First-principles data

According to r2SCAN meta-GGA, Cs2CaSnBr6 in P21/c has an ε$_∞$ (r2SCAN) of 3.45.
At the HSE06 hybrid DFT level, MgVO$_2$ in R-3m shows a maximum magnetic moment on an individual atom of 2.17 μB, a magnetisation μ$_{0M}$ of 0.00 T and a lowest energy among non-FM spin configurations, referenced to FM of -271 meV per magnetic atom.
According to DFT (PBE), Sr$_8$Fe$_3$N$_8$ in C2/m has a ΔE$_f$ of -0.62 eV atom⁻¹.
At the r²SCAN+rVV10 level, YGeI in P-3m1 shows a volume per atom of 29.4 Å³/atom.
According to r2SCAN meta-GGA, K$_3$OCl in R-3 has a theoretical density of 1.91 g cm⁻³, an energy above the convex hull of competing phases of 24 meV/atom and a cohesive energy (E$_{coh}$) of 2.91 eV atom⁻¹.
According to r²SCAN+U+rVV10 fit to orders, Monte Carlo, K$_2$NiMnCl$_6$ in P4/mmm has an antiferromagnetic ordering temperature T_N by total-energy mapping of 255 K.
At the r²SCAN+rVV10 level, Ti$_2$PTe$_2$ in R-3m shows a volume per atom of 22.1 Å³/atom.
At the r²SCANh level, Hf$_7$Sn$_3$O$_{20}$ in P2/c shows a volume per atom of 12.1 Å³/atom.
According to r²SCAN+rVV10, Pt$_3$Se$_2$Br$_2$ in Immm has a ΔE$_f$ of -0.33 eV atom⁻¹.
According to r2SCAN meta-GGA, K$_3$YV$_2$O$_8$ in P-3m1 has a magnetic moment per atom of 0.00 μB/atom.
According to r²SCAN+rVV10, LaSeBr in P2$_1$/c has a magnetic moment per atom of 0.00 μB/atom.
At the rev-vdW-DF2 level, Ta$_2$TeSe$_2$S in P3m1 shows a theoretical density of 8.30 g cm⁻³ and a D(E$_F$) of 1.059 per eV per atom.
According to vdW-DF-cx, Ca$_3$S$_2$Br$_2$ in I4/mmm has a magnetic moment per atom of 0.00 μB/atom.
According to r2SCAN meta-GGA, LaIr2Si2 in P4/nmm has a shear elastic modulus of 69 GPa and a modulus of elasticity of 184 GPa.
According to HSE06 hybrid DFT, Cs$_2$BaSrCl$_6$ in Fm-3m has a calculated smallest direct gap of 6.14 eV.
At the r²SCAN+rVV10 level, Ba$_3$H$_5$Cl in R3m shows a theoretical density of 4.04 g cm⁻³, an energy above the convex hull of competing phases of 64 meV/atom and a cohesive energy (E$_{coh}$) of 3.21 eV atom⁻¹.
According to DFT (PBE), KFeAuAs$_2$ in I-4m2 has a theoretical density of 6.33 g cm⁻³, an energy above the convex hull of competing phases of 192 meV/atom, a cohesive energy (E$_{coh}$) of 3.14 eV atom⁻¹ and a D(E$_F$) of 0.55 per eV per atom.
According to r2SCAN meta-GGA, AlBN$_2$ in Pna2$_1$ has a theoretical density of 3.43 g cm⁻³, an energy above the convex hull of competing phases of 237 meV/atom and a cohesive energy (E$_{coh}$) of 6.11 eV atom⁻¹.
At the r2SCAN meta-GGA level, RhPd$_2$Zn$_3$ in P4/mmm (spin-restricted) shows a ΔE$_f$ of -0.58 eV atom⁻¹.
According to r2SCAN meta-GGA, CeCo2B2C in I4/mmm has a ΔE$_f$ of -0.41 eV atom⁻¹.
At the r2SCAN meta-GGA level, TiBeC in P4/nmm shows a magnetic moment per atom of 0.00 μB/atom.
At the GW (G0W0 from r²SCAN) level, PbFCl-type ZrOS shows a calculated band gap of 1.85 eV.
According to r2SCAN meta-GGA, Rb$_2$TlSbCl$_6$ in Fm-3m has a magnetic moment per atom of 0.00 μB/atom.
At the r²SCANh level, Ba2BeH6 in Fm-3m shows a volume per atom of 12.7 Å³/atom.